Simulation summary

We ran DFT (r2SCAN) on LaAu2O4 (C2/c) and found that its rms displacement along one axis at 298 K (La) is 0.077 Å, its rms displacement along one axis at 298 K (Au) is 0.073 Å and its rms displacement along one axis at 298 K (O) is 0.090 Å.
We ran r2SCAN+rVV10 on La3Te4 (I-43d) and found that its rms displacement along one axis at 298 K (La) is 0.106 Å and its rms displacement along one axis at 298 K (Te) is 0.098 Å.
When LuBa$_{2}$SbO$_{6}$ (No. 225) is calculated with DFT (r2SCAN), the rms displacement along one axis at 298 K (Ba) is 0.079 Å, the rms displacement along one axis at 298 K (Lu) is 0.056 Å, the rms displacement along one axis at 298 K (Sb) is 0.049 Å and the rms displacement along one axis at 298 K (O) is 0.092 Å.
When hawleyite (cadmium(II) sulfide) is calculated with DFT (r2SCAN), the rms displacement along one axis at 298 K (Cd) is 0.133 Å and the rms displacement along one axis at 298 K (S) is 0.118 Å.
When La3ScO6 (Cmc21) is calculated with DFT (r2SCAN), the rms displacement along one axis at 298 K (La) is 0.073 Å, the rms displacement along one axis at 298 K (Sc) is 0.077 Å and the rms displacement along one axis at 298 K (O) is 0.092 Å.
When Ag$_{2}$P$_{2}$O$_{7}$ (No. 15) is calculated with DFT (r2SCAN), the rms displacement along one axis at 298 K (Ag) is 0.104 Å, the rms displacement along one axis at 298 K (P) is 0.088 Å and the rms displacement along one axis at 298 K (O) is 0.117 Å.
When Zn$_{3}$Ni$_{2}$Ge (No. 227) is calculated with DFT (r2SCAN), the rms displacement along one axis at 298 K (Ni) is 0.079 Å, the rms displacement along one axis at 298 K (Zn) is 0.108 Å and the rms displacement along one axis at 298 K (Ge) is 0.081 Å.
When AgBiP2Se6 (R-3) is calculated with r2SCAN+rVV10, the rms displacement along one axis at 298 K (Ag) is 0.265 Å, the rms displacement along one axis at 298 K (Bi) is 0.152 Å, the rms displacement along one axis at 298 K (P) is 0.140 Å and the rms displacement along one axis at 298 K (Se) is 0.163 Å.